Calculated properties

| Crystal | Space group | Case | Theory | Result | measured |
|---|---|---|---|---|---|
| Ti2NbVN4 | C2/m | - | r²SCAN | a 10.03 angstrom; b lattice parameter 3.006 angstrom; c 5.208 angstrom; calculated density 6.352 g/cc; avg. NN distance rNN 2.071 angstrom; lattice angle β of the conventional cell 100.0 degrees | - |
| Pb2BiNbO6 | P4/mmm | - | r²SCAN | a 4.239 angstrom; c 8.454 angstrom; calculated density 8.879 g/cc; avg. NN distance rNN 2.234 angstrom; minimum first-shell coordination distance d_min of Pb 2.993 angstrom; largest Pb–ligand distance in the first coordination shell 3.004 angstrom | - |
| Mo6Mn2Co4C | Fd-3m | - | GGA-PBE | a 10.90 angstrom | - |
| WN | P63mc | ε_biax = -2.4% in the (0001) plane | GGA-PBEsol | a 2.820 angstrom; c 6.524 angstrom; calculated density 14.62 g/cc; avg. NN distance rNN 2.003 angstrom; minimum first-shell coordination distance d_min of W 2.003 angstrom; largest W–ligand distance in the first coordination shell 2.058 angstrom | unstrained WN (hexagonal, P-6m2): density = 15940 kg/m³ |
| Ti3FeCo8 | P63mc | - | GGA-PBE | a 4.698 angstrom; c 15.22 angstrom | - |
| Ni4GeSi3 | R3 | ε_biax = -1.2% in the (0001) plane | GGA-PBE | a 6.357 angstrom; c 8.123 angstrom; calculated density 6.864 g/cc; avg. NN distance rNN 2.375 angstrom; minimum first-shell coordination distance d_min of Ge 2.477 angstrom; largest Ge–ligand distance in the first coordination shell 2.481 angstrom | - |
| CrCuSeTe | P3m1 | -1.6% uniaxial strain along [0001] | GGA-PBEsol | a 3.903 angstrom; c 5.644 angstrom; calculated density 7.183 g/cc; avg. NN distance rNN 2.631 angstrom; minimum first-shell coordination distance d_min of Te 2.692 angstrom; largest Te–ligand distance in the first coordination shell 2.704 angstrom | - |
| LiAsSe2 | Cm | - | LDA | a 5.388 angstrom; b lattice parameter 5.322 angstrom; c 5.551 angstrom; calculated density 5.010 g/cc; avg. NN distance rNN 2.459 angstrom; lattice angle β of the conventional cell 92.92 degrees | - |
| SnGeS2Te2 | Pm | at 1.5 GPa | PBE+D3(BJ) | a 5.848 angstrom; b lattice parameter 3.772 angstrom; c 6.459 angstrom; calculated density 5.983 g/cc; avg. NN distance rNN 2.649 angstrom; minimum first-shell coordination distance d_min of S 2.387 angstrom | - |
| CaHoFe4Ge4 | P4/mmm | - | GGA-PBE | a 3.919 angstrom; c 10.64 angstrom | - |
| Cd5HgTe6 | C2/m | at 4 GPa | GGA-PBE | a 22.04 angstrom; b lattice parameter 4.209 angstrom; c 7.388 angstrom; calculated density 7.798 g/cc; avg. NN distance rNN 2.893 angstrom; minimum first-shell coordination distance d_min of Te 2.784 angstrom | - |
| ZrSi2O6 | C222 | ε_biax = -1.5% in the (100) plane | GGA-PBEsol | a 5.266 angstrom; b lattice parameter 9.770 angstrom; c 5.921 angstrom; calculated density 2.654 g/cc; avg. NN distance rNN 1.655 angstrom; minimum first-shell coordination distance d_min of Si 1.619 angstrom | - |